Task: estimate the r2SCAN+rVV10 result for a free-standing (011) film of 4 cation layers cut from polar orthorhombic (Pca21) HfO2 (polar axis c, 1×2 cell, with 1 × (O²⁻ added on the positive face and O²⁻ taken off on the negative face) per 74 Å² cell, faces named by its polarization as cut) (remark: not checked against measurements; the film left that phase as it relaxed, and what it became depends on the search).
Answer: surface excess energy per unit area relative to the parent crystal, averaged over both sides 1.841 J/m2, energy with respect to the bulk monoclinic (P21/c) phase 1111.9 meV per cation, energy of the modified slab minus that of the bare slab, per pair of charges added to the faces -2.632 eV and vacuum level (VL) offset of the +P face with respect to the −P face 0.80 eV

Task: estimate the HSE06 on r2SCAN+rVV10 geometries result for a polar o-phase (Pca21) ZrO2 (111) film with 3 layers of metal ions and vacuum on both sides (polar axis c, with 4 × (O replaced by 2 F) on each face per 46 Å² cell) (remark: not checked against measurements; includes the effect of the field from its faces' net charge; it may have no barrier to the lower form; only metastable).
Answer: surface excess energy per unit area, averaged over the top and bottom surfaces and referenced to the crystal and free HF and H2O at 0 K -0.901 J/m2, excess energy over the bulk monoclinic (P21/c) polymorph and free HF and H2O molecules at 0 K -366.4 meV per cation and ΔE per O → 2 F exchange vs. the bare slab (HF in, H2O out, negative if favorable) -1.494 eV

Task: estimate the LDA on r2SCAN+rVV10 geometries result for a polar o-phase (Pca21) Hf0.5Zr0.5O2 (111) film with 5 layers of metal ions and vacuum on both sides (polar axis c, Hf and Zr in alternate planes, with 1 NH3 taken up on each face per 45 Å² cell) (remark: not checked against measurements; includes the effect of the field from its faces' net charge).
Answer: slab energy in excess of the bulk crystal and free NH3 at 0 K, divided by the total area of both surfaces 0.975 J/m2, energy measured from the monoclinic (P21/c) bulk and a reservoir of free NH3 at 0 K 319.6 meV per cation and adsorption energy per NH3 relative to the bare film (negative if favorable) -1.742 eV